First-principles data

## TaN (space group No. 109)
SevenNet-0 (machine-learned potential) results
bulk modulus: 336 GPa
experiment: TaN (phase not stated): bulk modulus 288 GPa

## LaSi2NbO8 (space group I-4m2)
SevenNet-0 (machine-learned potential) results
bulk modulus: 170 GPa